Q: What does DFT (r2SCAN) give for orthorhombic DyAuIn2 (No. 63)?
A: The r2SCAN logarithmically averaged phonon energy ħω_log is 7.5 meV, the r2SCAN London penetration depth λL in the clean limit is 61 nm, the r2SCAN superconducting coherence length in the clean limit is 1836 nm, the electron–phonon coupling constant times mean square phonon energy in r2SCAN is 44 meV² and the Jd (clean limit) is 1.5 MA/cm².

Q: What does the Boltzmann equation for a metal (on r2SCAN's electron-phonon coupling, with PBEsol's spin-orbit correction) give for Mg7Au2In (I4/mmm)?
A: The electron MFP at room temperature (r²SCAN, incl. SOC correction if any) is 17.0 nm, the phonon-limited electrical resistivity at room temperature is 8.46 micro-ohm cm, the 300 K resistivity of 8-nm-wide square nanowires from r2SCAN, corrected for spin-orbit interaction where applicable is 20.5 micro-ohm cm, the r2SCAN Drude scattering time τ of electrons at room temperature, including any SOC correction is 17.1 fs, the ratio of worst-direction to best-direction resistivity in r2SCAN, after any SOC correction is 1.61 and the phonon-limited resistivity at room temperature along the most conductive direction (r2SCAN, with any spin-orbit correction) is 7.39 micro-ohm cm.